We ran r2SCAN on hexagonal LaIrZn (P6̄m2) (+1.6% uniaxial strain along [1-100]) and found that its lowest zone-centre optic mode frequency (negative when imaginary) is 61.34 1/cm. We ran SOGGA on cubic Cu₃AsS₄ (P4̄3m) and found that its density of states within about 0.2 eV of the Fermi energy is 0.282 states/eV per atom. We ran HSE06+D3(BJ) on rhombohedral SbN₉ (R3̄) (at 2 GPa) (remark: without LO-TO splitting) and found that its highest Γ-point phonon frequency is 2294 1/cm. When monoclinic CaMg₃O₂S₂ (C2) is calculated with r2SCAN, the lowest zone-centre optic mode frequency (negative when imaginary) is 138.7 1/cm, the ε∞ (isotropic average) is 3.908 and the zero-frequency electronic refractive index (directional average) is 1.977. When tetragonal SrZnGaGe₂ (I4̄m2) (on the lattice of SrMgGaGe2) is calculated with PBEsol, the average nearest-neighbor distance is 2.792 Å and the average distance from the Zn site to its 8 nearest neighbors is 2.848 Å. We ran PBEsol on ScGaAl2N4 (P3m1) (remark: without LO-TO splitting) and found that its highest Γ-point phonon frequency is 759 1/cm. We ran HSE06 on rhombohedral Zn₅S₂SeTe₂ (R3m) (+1.5% uniaxial strain along [1-100]) and found that its calculated direct band gap is 1.238 eV, its strain energy is 1.262 meV atom⁻¹ and its applied uniaxial stress (σ > 0 for tension) is 1.119 GPa. When trigonal NaSrLaBr₆ (P3) is calculated with r2SCAN (remark: without LO-TO splitting), the highest Γ-point phonon frequency is 146 1/cm. When monoclinic MgHg₂ZnO₄ (Cm) is calculated with MACE-MPA-0 (machine-learned potential), the cell volume per atom is 15.1 Å^3/atom. When monoclinic Au₂Ag₃ (C2/m) is calculated with HSE06, the density of states within about 0.2 eV of the Fermi energy is 0.224 states/eV per atom. We ran BEEF-vdW on hexagonal CsScTe₂ (P6₃/mmc) and found that its cell volume per atom is 37.4 Å^3/atom. We ran r2SCAN on cubic TaAg₂In (F4̄3m) (remark: doubtful: two programs disagree under PBEsol) and found that its e-ph coupling constant is 0.389.